La2PtGe in Amm2 was studied in PBEsol, where its square-wire resistivity ρ (w = 8 nm, T = 300 K) equals 59.2 micro-ohm cm.